Formula & Case & Method & Remark & Core-level Ge 3d5/2 binding energy (from the vacuum level of the adsorbate-free surface, calibrated to one measured line) [eV] & Core-level Ge 3d5/2 binding-energy shift (relative to the substrate's own line) [eV] \\
\hline
bare (100)-oriented germanium surface with asymmetric dimers in a primitive (2×2) pattern & surface Ge atom (bonded to 3 Ge, and to O of the adsorbate; 0.6 Å below the adsorbate-free surface's top heavy atom) beside intact adsorbed acetone, adsorbed at an areal density of 0.78/nm² & PBEsol ΔSCF on r2SCAN+rVV10 geometries & a 3p hole stands in for the 3d one & 33.92 & 0.09 \\
adsorbate-free (100) surface of Si$_{0.5}$Ge$_{0.5}$ with p(2×2)-ordered tilted dimers & surface Ge atom (bonded to 3 Si, and to Al of the adsorbate; 0.3 Å below the adsorbate-free surface's top heavy atom) beside reacted AlMe2(OiPr) (split into C4H10AlO (on Ge and Si) and CH3 (on Si)), adsorbed at an areal density of 0.82/nm² & PBEsol ΔSCF on r2SCAN+rVV10 geometries & its lab check passed, but had no case like this; one random arrangement of the alloy; a 3p hole stands in for the 3d one; other products may be lower & 33.93 & 0.00 \\